Crystal	Space group	Method	Volume per atom [Å^3/atom]
Zr<sub>2</sub>TaTe<sub>6</sub>	C2/m, #12	rev-vdW-DF2	28.6